A gold-on-germanium substitution (Au_Ge) in ilmenite-type zinc metagermanate in #148 (on 1 of 8 sublattice sites) was studied in PBEsol, where its total magnetization of the cell equals 1 Bohr magnetons and its highest spin magnetic moment among all atomic sites equals 0.345 Bohr magnetons.
A free-standing 2D crystal of trigonal MnSeTe in #156 (1 ML) was studied in r2SCAN+rVV10, where its total magnetic moment per atom equals 1.0 μB/atom.
Within PBEsol, a (100) slab of Au5Cu (slab thickness of about 10 Å) is found to have a lattice parameter a of 4.073 angstrom, a b-axis lattice constant of 11.98 angstrom, an average nearest-neighbor distance ⟨d_NN⟩ of 2.742 angstrom and a thickness excluding van der Waals radii of 7.975 angstrom.
Within r²SCAN, a cadmium-on-aluminum substitution (Cd_Al) (14-fold site) in monoclinic LaCu4Al8 in #12 (on 1 of 16 sublattice sites) is found to have a lattice parameter a of 10.28 angstrom, a b-axis lattice constant of 8.882 angstrom, a lattice parameter c of 5.165 angstrom, a mean dopant–neighbour distance over the 14 closest atoms of 2.938 angstrom and a ΔV_atom/V_atom of 1.326 %.
Within HSE06, the (110) surface of WCo2Al in P4/mmm (3.8 Å film) (remark: doubtful: it includes the strain energy of another functional's geometry) is found to have a γ_surf of 3.1 J/m2.
Within HSE06, the (110) facet of tetragonal Zr2NbPd in #123 (t_film = 7.1 Å) is found to have an E_vac − E_F of 4.1 eV.
A hafnium-on-zirconium substitution (Hf_Zr) in cubic ZrAu2Al in #225 (on 1 of 8 sublattice sites) was studied in r²SCAN, where its lattice parameter a equals 6.606 angstrom, its mean dopant–neighbour distance over the 8 closest atoms equals 2.816 angstrom and its ΔV_atom/V_atom equals -0.193 %.
The (101) facet of tetragonal Fe4CoSi in #123 (t_film = 10.6 Å) was studied in r2SCAN+rVV10, where its DOS near E_F (about ±0.2 eV) equals 0.496 states/eV per atom, its spin polarization P close to the Fermi level equals -27.86 % and its highest spin magnetic moment among all atomic sites equals 3.130 Bohr magnetons.
Within HISS, the (100) facet of orthorhombic dicobalt nitride in #58 (t_film = 8.4 Å) is found to have a theoretical VBM–CBM gap of 0.0 eV.
Within r²SCAN, a gallium-on-aluminum substitution (Ga_Al) (next to 8 Al, 1 Cu, 2 Ti and 1 W) in orthorhombic Ti2WCuAl8 in #38 (on 1 of 24 sublattice sites) is found to have a lattice parameter a of 7.997 angstrom, a b-axis lattice constant of 3.850 angstrom, a lattice parameter c of 11.79 angstrom, a mean dopant–neighbour distance over the 12 closest atoms of 2.781 angstrom and a ΔV_atom/V_atom of -0.065 %.
trigonal Sc3RuPt2 in #164 was studied in r²SCAN, where its formation energy per atom equals -1.1 eV atom⁻¹.
The (10-10) facet of hexagonal Ni3Sn (t_film = 9.1 Å) was studied in WC, where its E_vac − E_F equals 4.4 eV.
The (010) facet of monoclinic Pb5CdSe6 in #12 (t_film = 12.8 Å) was studied in HSE06, where its theoretical min. direct gap equals 1.647 eV.
The (001) facet of tetragonal BeTl2GeTe4 in #121 (t_film = 13.1 Å) was studied in r²SCAN, where its electron affinity (EA) equals 4.5 eV.
A neutral vanadium-site vacancy (v_V) in cubic V3Mn in #223 (32-atom host supercell, V-rich regime) was studied in PBEsol, where its defect formation enthalpy ΔH_f equals 3.2 eV.
Within PBEsol, the (11-20) facet of trigonal GaBN2 in #156 (t_film = 8.6 Å) is found to have a valence band maximum below the vacuum level of 5.2 eV.
Ag substituting for Sr in Sr2SnO4 in P42/ncm (1 in 8) was studied in PBEsol, where its total magnetization of the cell equals 1 Bohr magnetons and its highest spin magnetic moment among all atomic sites equals 0.309 Bohr magnetons.
Ag2FeCuAs2O8 in P-4 was studied in LDA (remark: doubtful: it includes the strain energy of another functional's geometry), where its ΔE_mix vs. I-4 AgCuAsO4 and I-4 AgFeAsO4 equals -15.50 meV/atom.
Within BEEF-vdW, Nb3S4 in P63/m is found to have a DOS near E_F (about ±0.4 eV) of 0.452 states/eV per atom.
Within PBEsol, tetragonal NaTl2MnCl6 in #87 (remark: doubtful) is found to have a theoretical widest band gap in the vicinity of the Fermi level of 0.492 eV.
The (100) surface of Pd2CuIn in I4/mmm (6.1 Å film) was studied in HSE06, where its DOS near E_F (about ±0.2 eV) equals 0.265 states/eV per atom.
hexagonal MnIr3 in #187 was studied in MACE-MPA-0 (machine-learned potential), where its V/N equals 14 Å3/atom.
monoclinic copper germanium telluride in #9 was studied in HSE06, where its DOS near E_F (about ±0.4 eV) equals 0.042 states/eV per atom.
Within r2SCAN+rVV10, an arsenic-on-tellurium substitution (As_Te) in tetragonal bismuth oxytelluride in #139 (on 1 of 5 sublattice sites) is found to have a substitutional energy of 1.7 eV.